formula & symmetry & system & method & remark & result \\
\hline
VNi5 & Cmmm & - & AM05 & - & density of states within about 0.2 eV of the Fermi level 1.103 states/eV per atom \\
RbNdO2 & R-3m & - & PBEsol & - & net magnetic moment 0.75 μB per atom \\
C4H5N3O5 & P-1 & - & LDA & doubtful & mean electron effective mass 4.95 electron masses \\
AgLiIn2Te4 & Fmm2 & - & revM06 & - & calculated band gap 2.74 eV \\
C26H16O2 & P2_1/c & (010) biaxial strain, ε = +1% & r2SCAN+D3(BJ)-ATM & doubtful: the cell isn't fully relaxed & mean electron effective mass 1.62 electron masses \\
V4Fe2NiPtSn4 & I-4 & - & PBEsol & - & elastic Debye temperature 311.4 K \\
VCrFe & P4/nmm & - & PBEsol+DMFT & - & largest lasting moment of a d shell in the paramagnet 0.888 μB; largest instantaneous moment of a d shell 1.928 μB; mass enhancement of the quasiparticles 2.149 \\
MgAg2Sn & P4/mmm & - & LDA & - & calculated band gap 0.00 eV \\